- Ti3Mo3Ga2 (R32): DFT (r2SCAN) N_3d(EF) of Ti in states/(eV·Ti atom) 1.05, N_4d(EF) of Mo in states/(eV·Mo atom) 1.04, N_4s(EF) of Ga in states/(eV·Ga atom) 0.020, N_4p(EF) of Ga in states/(eV·Ga atom) 0.28
- YPdPtZn (R3m, No. 160): DFT (r2SCAN) mean net atomic charge of Y from Bader analysis 1.80 e, mean net atomic charge of Pd from Bader analysis -0.80 e, mean net atomic charge of Pt from Bader analysis -1.34 e, mean net atomic charge of Zn from Bader analysis 0.34 e
- BaEu2CoO5 (Immm, No. 71): r2SCAN+U elastic modulus c11 253 GPa, elastic modulus c12 60.6 GPa, elastic modulus c13 95.1 GPa, elastic modulus c22 246 GPa, elastic modulus c23 67.1 GPa, elastic modulus c33 235 GPa
- SrCaSn3 (Cmcm, No. 63): DFT (r2SCAN) absorptive part of the interband relative permittivity at 0.5 eV 22, absorptive part of the interband relative permittivity at 0.75 eV 19, absorptive part of the interband relative permittivity at 1 eV 23, absorptive part of the interband relative permittivity at 1.25 eV 19, absorptive part of the interband relative permittivity at 1.5 eV 22, absorptive part of the interband relative permittivity at 2 eV 13
- TiTa2W2Mo4 (C2/m, No. 12): DFT (r2SCAN) absorptive part of the interband relative permittivity at 0.5 eV 64, absorptive part of the interband relative permittivity at 0.75 eV 40, absorptive part of the interband relative permittivity at 1 eV 45, absorptive part of the interband relative permittivity at 1.25 eV 38, absorptive part of the interband relative permittivity at 1.5 eV 32, absorptive part of the interband relative permittivity at 2 eV 26
- Y3NS2 (Immm, No. 71): DFT (r2SCAN) intensity reflection coefficient at 450 nm 10 %, intensity reflection coefficient at 550 nm 33 %, intensity reflection coefficient at 633 nm 56 %, intensity reflection coefficient at 650 nm 60 %
- Mg14InSn (P4/mmm, No. 123): DFT (r2SCAN) mean net atomic charge of Mg from Bader analysis 0.50 e, mean net atomic charge of In from Bader analysis -3.65 e, mean net atomic charge of Sn from Bader analysis -3.36 e
- CsLi2TeI (I4mm, No. 107): r2SCAN+rVV10 theoretical smallest direct gap including spin–orbit coupling (SOC) 3.06 eV